Calculated properties

gas-phase dissociation NbCl5(NHMe2) → NbCl4(NHMe2) + Cl; ωB97M-V//ωB97X-D3(BJ) (remark: not checked against measurements); BDE at 0 K 2.73 eV